First-principles data

[BEEF-vdW] gamma-GaSe (space group R3m, #160), uniaxial strain ε = +0.8% along [11-20] (remark: doubtful: the differences between the cells may be largely numerical noise or rounding): lowest optical phonon at the zone centre (negative if imaginary) = 49.93 cm⁻¹
[hybrid DFT (HSE06)] Sr4CoAu (space group P4/mmm): lowest optical phonon at the zone centre (negative if imaginary) = 15.23 cm⁻¹